## HfTiSi4 (Amm2)
AM05 results
average DOS within approximately ±0.4 eV of the Fermi level: 0.277 states/eV per atom

## Si₇Sn (P3m1, No. 156), point defect V_Si× (site 6 of 7), 32-atom cell
DFT (PBE) results
average DOS within approximately ±0.4 eV of the Fermi level: 0.165 states/eV per atom

## Ge₆NbTa₂ (C222, No. 21), point defect Si_Ge (next to 5 Ge, 3 Nb and 2 Ta), 4.17% Si
DFT-LDA results
average DOS within approximately ±0.4 eV of the Fermi level: 0.338 states/eV per atom

## TaW2SnSe3S5 (P3m1)
RPBE results
average DOS within approximately ±0.4 eV of the Fermi level: 0.318 states/eV per atom

## CrPt₃Se₈, sheet
DFT (PBE) results
remark: not the ground state; doubtful
average DOS within approximately ±0.4 eV of the Fermi level: 0.393 states/eV per atom
spin polarisation near the Fermi level: 43.21 %

## Ga₂Nb₃ (P4/mbm, No. 127), point defect V_Nb× (6-fold site), 30-atom cell
DFT (PBEsol) results
average DOS within approximately ±0.4 eV of the Fermi level: 0.538 states/eV per atom

## NbWTe4 (P-6m2)
r²SCAN+rVV10 results
average DOS within approximately ±0.4 eV of the Fermi level: 0.439 states/eV per atom

## NbPBr (P-6m2), neutral Nb vacancy (next to 6 Br), under -0.75% of biaxial strain in the (0001) plane, 24-atom cell
PBE+D3(BJ) results
average DOS within approximately ±0.4 eV of the Fermi level: 0.607 states/eV per atom

## AlB2-type tantalum diboride (P6/mmm, No. 191)
DFT (PBEsol) results
average DOS within approximately ±0.4 eV of the Fermi level: 0.307 states/eV per atom

## Ir₂O₈TiW (Immm, No. 71), point defect Hᵢ×, 24-atom cell
PBEsol+U results
average DOS within approximately ±0.4 eV of the Fermi level: 0.258 states/eV per atom

## GaAlNAs (P3m1)
DFT (PBE) results
average DOS within approximately ±0.4 eV of the Fermi level: 0.088 states/eV per atom

## N₂TaW (P-6, No. 174)
DFT (PBE) results
remark: doubtful: the average over energy may be far from the value at the Fermi level itself, and can even change the other way
average DOS within approximately ±0.4 eV of the Fermi level: 0.448 states/eV per atom

## C₃NbSi₂ (P3m1, No. 156), point defect V_Si× (site 2 of 2), 24-atom cell
BLYP results
average DOS within approximately ±0.4 eV of the Fermi level: 0.286 states/eV per atom

## C₄GeSi₉ (Cm, No. 8), point defect As_Si (site 4 of 9), 1 in 18
GFN1-xTB (tight binding) results
average DOS within approximately ±0.4 eV of the Fermi level: 0.190 states/eV per atom

## GePb (F-43m, No. 216)
DFT (PBEsol) results
average DOS within approximately ±0.4 eV of the Fermi level: 0.154 states/eV per atom

## CNTi₂ (R-3m, No. 166)
TPSS results
average DOS within approximately ±0.4 eV of the Fermi level: 0.333 states/eV per atom

## MoN₂Nb (P-6m2, No. 187)
DFT (PBEsol) results
average DOS within approximately ±0.4 eV of the Fermi level: 0.515 states/eV per atom

## HfN₂Zr (P4/mmm, No. 123)
r2SCAN meta-GGA results
average DOS within approximately ±0.4 eV of the Fermi level: 0.307 states/eV per atom
G_Hill: 164.3 GPa
VRH Young's modulus: 410.5 GPa
enthalpy of mixing ΔH_mix from the Fm-3m end members HfN and ZrN: 1.647 meV atom⁻¹
ν_H: 0.249
longitudinal sound speed in the polycrystalline material: 6.859 km/s

## Re2Al (I4/mmm), neutral Re vacancy, 27-atom cell
DFT (PBE) results
average DOS within approximately ±0.4 eV of the Fermi level: 0.476 states/eV per atom

## BiLi₂Mg (P4/mmm, No. 123), point defect Sb_Bi, 1 in 8
RPBE results
remark: doubtful
average DOS within approximately ±0.4 eV of the Fermi level: 0.249 states/eV per atom

## C₅Ta₈ (R-3m, No. 166)
r2SCAN meta-GGA results
average DOS within approximately ±0.4 eV of the Fermi level: 0.409 states/eV per atom

## HfN₂Ti (P4/mmm, No. 123), point defect Nb_Hf, 1 in 8
SCAN results
average DOS within approximately ±0.4 eV of the Fermi level: 0.382 states/eV per atom

## CSi₃ (P-4m2, No. 115), point defect Co_Si (next to 2 C), 1 in 24
DFT (PBE) results
average DOS within approximately ±0.4 eV of the Fermi level: 0.239 states/eV per atom
spin polarisation near the Fermi level: -13.07 %
total spin moment per cell: 1.03 μ_B
maximum site-projected spin moment: 0.641 μ_B

## Ba₂Co₂HfMg₃Zr (Pm, No. 6)
DFT (PBE) results
average DOS within approximately ±0.4 eV of the Fermi level: 0.854 states/eV per atom
enthalpy of mixing ΔH_mix from the P2/m end members Ba₂Mg₃Zr₂Co₂ and Ba₂Mg₃Hf₂Co₂: 0.349 meV atom⁻¹

## In2NAs (R3m), Sn substituting for In (3-fold site), 12.5% Sn
DFT-LDA results
average DOS within approximately ±0.4 eV of the Fermi level: 0.234 states/eV per atom

## rutile CrO2 (P42/mnm), neutral O interstitial, 24-atom cell
PW91 results
average DOS within approximately ±0.4 eV of the Fermi level: 0.295 states/eV per atom
spin polarisation near the Fermi level: 99.34 %
total spin moment per cell: 16 μ_B
maximum site-projected spin moment: 2.152 μ_B

## C₃NbTaTi (P3m1, No. 156), point defect P_C (next to 3 Ta and 3 Ti), 16.7% P
DFT (PBE) results
average DOS within approximately ±0.4 eV of the Fermi level: 0.371 states/eV per atom

## NiAs-type titanium arsenide (P6₃/mmc, No. 194), (11-20) slab, 7.2 Å film
DFT-LDA results
average DOS within approximately ±0.4 eV of the Fermi level: 0.765 states/eV per atom

## rock-salt yttrium bismuthide
AM05 results
average DOS within approximately ±0.4 eV of the Fermi level: 0.165 states/eV per atom

## CNNbTi (I-4m2, No. 119)
MS2 results
average DOS within approximately ±0.4 eV of the Fermi level: 0.335 states/eV per atom

## antiperovskite CSc₃Sn, point defect Scᵢ×, 35-atom cell
LAK results
average DOS within approximately ±0.4 eV of the Fermi level: 0.511 states/eV per atom

## S₂Se₂TiZr (P-3m1, No. 164), point defect V_S×, 24-atom cell
DFT-LDA results
average DOS within approximately ±0.4 eV of the Fermi level: 0.410 states/eV per atom